formula  space group  method  total magnetization from a noncollinear calculation [μB per formula unit]
MgMnN2  R-3m  r2SCAN, by a search for non-collinear orders  0.00
CaFeSi$_2$O$_6$ hedenbergite  -  r2SCAN+U, by a search for non-collinear orders  0.00
orthorhombic yttrium nickelate perovskite  -  r2SCAN, by a search for non-collinear orders  1.00
Sr$_2$FeAlO$_6$  P4/mmm  r2SCAN+U, by a search for non-collinear orders  4.13